Computed values

Calculations on an O atom (bonded to 1 In, 1 Ga and 2 Zn; 3.34 Å from the defect) at interstitial H (charge -1; as a hydroxyl; nearest metals Zn at 2.6 Å, Zn at 2.6 Å, In at 2.6 Å, In at 2.6 Å and Ga at 2.7 Å) in amorphous indium gallium zinc oxide with an atomic ratio of In:Ga:Zn = 5:1:3 with r2SCAN (remark: not checked against measurements; a learned potential made the glass; metals trap two of the electrons, and in HSE06 such forms are almost never as stable as charge +1; includes a lasting rearrangement of the glass; without the cell's charged background, about 0.2 eV higher per unit of positive charge; with the core hole its sign may differ) yield an initial-state O 1s binding energy relative to the average for oxygen in the defect-free film of 0.73 eV and an initial-state O 1s core-level shift (CLS) from the same atom's binding energy in the pristine structure of -0.10 eV. With rev-vdW-DF2, we obtain for an ordered monolayer of C6H6O (R-OH → RO* + H*, R = phenyl, H* on a surface anion) on bare MgO(100) (3.79 molecules per nm², 2 per cell) (remark: this kind of calculation missed its lab check; such tilts were far too large; protons moved, so the layer isn't quite the equation's product) an average tail tilt angle from the surface normal of 47.5 °.